r2SCAN on r2SCAN+rVV10 geometries run on hydroxylated monoclinic HfO2(-111), with 2.3 terminal OH and 2.3 bridging OH per nm², surface Hf atom (bonded to 6 O, and to N of the adsorbate; 1.5 Å below the adsorbate-free surface's top heavy atom) beside intact adsorbed SiMe2(NMe2)2, coverage 0.76 per nm² finished: ground-state q_Bader(Hf) = 2.66 e, Bader charge of Hf with the core hole (hole charge included) = 2.77 e